DFT results

* Cu8Bi (space group Pmma): r2SCAN volume 13.5 Å³ per atom